DFT results

tetragonal AuMn$_2$Zn (space group P4/mmm) by PBEsol => formation energy per atom 0.07 eV per atom
Sr2RhVO6 (space group Fm-3m) by PBE+U => formation energy per atom -2.50 eV per atom
orthorhombic AgCuPdSn (space group Pmm2) by PBEsol => formation energy per atom -0.18 eV per atom
monoclinic CO$_8$Si$_2$Ti (space group C2) by PW91 (remark: doubtful: it includes the strain energy of another functional's geometry) => formation energy per atom -2.37 eV per atom
rhombohedral AlGa$_2$LuO$_6$ (space group R3), R3 configuration, 23% heteroatomic pairs by SevenNet-l3i5 (machine-learned potential) => formation energy per atom -2.54 eV per atom
PbSiC2 (space group P63mc) by PBE+D3 => formation energy per atom 0.86 eV per atom
HfZrVN3 (space group I4mm) by r²SCAN (remark: doubtful: it includes the strain energy of another functional's geometry) => formation energy per atom -1.76 eV per atom
CuBeAs (space group P63/mmc) by PBE => formation energy per atom 0.19 eV per atom
CuInSn (space group P3m1) by PET-OMat-S (machine-learned potential) => formation energy per atom 0.09 eV per atom
InAlO3 (space group R3c) by MACE-MPA-0+D3(BJ) (machine-learned potential) => formation energy per atom -2.48 eV per atom
monoclinic AlAsBiIn (space group Pm) by SevenNet-0 (machine-learned potential) => formation energy per atom -0.12 eV per atom
rhombohedral O$_6$Pb$_2$SnTi (space group R3m) by MACE-MPA-0 (machine-learned potential) => formation energy per atom -1.99 eV per atom